tetragonal Pt3Ni5 (I-4m2) was studied in GGA-PBEsol (remark: without LO-TO splitting), where its top optical phonon equals 258 cm-1.
C2As2O6S2 (C2/c) (at 6 GPa) was studied in SevenNet-0+D3(BJ) (machine-learned potential) (remark: without LO-TO splitting), where its top optical phonon equals 1338 cm-1.
Within MACE-MPA-0 (machine-learned potential), rhombohedral Na3NO3Se (R3c) (remark: without LO-TO splitting) is found to have a top optical phonon of 880 cm-1.
monoclinic Sc4AsSe4 (C2/m) was studied in GGA-PBEsol (remark: without LO-TO splitting), where its top optical phonon equals 271 cm-1.
Within GGA-PBEsol, MgCd2Zn3Te6 (Pmm2) (remark: without LO-TO splitting) is found to have a top optical phonon of 286 cm-1.
Within PET-OMat-S (machine-learned potential), cubic PdAgZnAl (F-43m) (remark: without LO-TO splitting) is found to have a top optical phonon of 224 cm-1.
Within r2SCAN+D3(BJ), C34H42N6NiS4 (P-1) (at 0.5 GPa) (remark: without LO-TO splitting) is found to have a top optical phonon of 3234 cm-1.
Au7Ag2 (P-31m) was studied in SevenNet-l3i5 (machine-learned potential) (remark: without LO-TO splitting), where its top optical phonon equals 127 cm-1.
Ti5Mg2 (C2/m) was studied in PET-OMat-S (machine-learned potential) (remark: without LO-TO splitting), where its top optical phonon equals 298 cm-1.
orthorhombic TaIrO4 (Pmn21) was studied in MACE-MPA-0 (machine-learned potential) (remark: without LO-TO splitting), where its top optical phonon equals 719 cm-1.
Within SevenNet-0 (machine-learned potential), cubic InAuSb (F-43m) (remark: without LO-TO splitting) is found to have a top optical phonon of 82 cm-1.
Within GGA-PBEsol, orthorhombic Nb3Cu (Cmmm) (remark: without LO-TO splitting) is found to have a top optical phonon of 232 cm-1.
Within EAM (force field), orthorhombic Co7Pd (Imm2) (remark: without LO-TO splitting) is found to have a top optical phonon of 311 cm-1.
Within GGA-PBEsol, tetragonal Na2PbSiSe4 (I-42m) (remark: without LO-TO splitting) is found to have a top optical phonon of 396 cm-1.
Within MACE-MPA-0 (machine-learned potential), monoclinic PdCd2 (C2/m) (remark: without LO-TO splitting) is found to have a top optical phonon of 150 cm-1.
Within PET-MAD-S 1.6 (machine-learned potential), orthorhombic Ta3Ru3AgAl (Pmm2) (remark: without LO-TO splitting) is found to have a top optical phonon of 337 cm-1.
monoclinic Ni2CuAl (P2/m) was studied in EAM (force field) (remark: doubtful: it relaxed to a cell whose proportions differ from the given one's by over 8%; without LO-TO splitting), where its top optical phonon equals 347 cm-1.
tetragonal Ca2AgCuS2F2 (P-4m2) was studied in PET-MAD-S 1.6 (machine-learned potential) (remark: without LO-TO splitting), where its top optical phonon equals 344 cm-1.
orthorhombic VRhCoPd (Pmmm) was studied in MACE-MPA-0 (machine-learned potential) (remark: without LO-TO splitting), where its top optical phonon equals 223 cm-1.
orthorhombic PdPtSi2 (Pmc21) was studied in GGA-PBEsol (remark: without LO-TO splitting), where its top optical phonon equals 392 cm-1.
Within MACE-MPA-0 (machine-learned potential), Pt5NiAg4 (P4/mmm) (remark: without LO-TO splitting) is found to have a top optical phonon of 225 cm-1.
Cr3Cu (Cmmm) was studied in GGA-PBEsol (remark: without LO-TO splitting), where its top optical phonon equals 337 cm-1.
orthorhombic Ti2Cd3 (Fdd2) was studied in PET-OMat-S (machine-learned potential) (remark: without LO-TO splitting), where its top optical phonon equals 207 cm-1.
Within GGA-PBEsol, tetragonal Hf8Si (I4/mmm) (remark: without LO-TO splitting) is found to have a top optical phonon of 241 cm-1.